First-principles data

Within r2SCAN, RhSi₂ (space group Cmce) is found to have a dip position in the reflection spectrum of 470 nm and a reflectance at the dip minimum of 35 %. Within HSE06, AuAsAt (space group P-1) is found to have a theoretical Eg of 0.84 eV.